Calculated properties

We ran r2SCAN+rVV10 on L12 ThRh3 (110) with a CsCl-type YbPd (110) overlayer and found that its work of separation is 3.33 J/m², its shortest distance across is 2.63 Å and its contact potential is -1.04 eV.
When cubic LiBr (100) with a rutile IrO2 (110) overlayer is calculated with r2SCAN+rVV10 (remark: this method failed a lab check: work of separation), the work of separation is 1.07 J/m².
We ran r2SCAN+rVV10 on orthorhombic SrNbO3 (010) with a fcc Pt (100) overlayer and found that its work of separation is 3.31 J/m², its shortest distance across is 2.29 Å and its contact potential is 3.83 eV.
We ran r2SCAN+rVV10 with HSE06 band edges on a film of cubic ScNiSb (110) on anti-bixbyite Mg3P2 (110) and found that its valence offset (film less substrate) is 2.22 eV and its conduction offset (film less substrate) is 0.347 eV.
When rhombohedral AgScO2 (01-12) with a cubic NbN (100) overlayer is calculated with r2SCAN+rVV10 (remark: this method failed a lab check: work of separation), the work of separation is 2.28 J/m².
When a film of tetragonal HfO2 (101) on rhombohedral InSe (0001) is calculated with r2SCAN+rVV10 with HSE06 band edges, the valence offset (film less substrate) is -2.17 eV and the conduction offset (film less substrate) is 3.01 eV.
We ran r2SCAN+rVV10 on P-62m Pd2Si(11-21) on Fddd TiSi2(001), fit 3 and found that its work of separation is 2.82 J/m², its shortest distance across is 2.36 Å and its contact potential is 1.43 eV.
When the CdSe0.5S0.5/CdS heterojunction on a (110) InP substrate is calculated with HSE06+SOC, the electron barrier from the first layer into the second is 0.0235 eV, the hole barrier from the first layer into the second is 0.393 eV, the computed first layer's gap is 1.67 eV and the computed second layer's gap is 2.09 eV.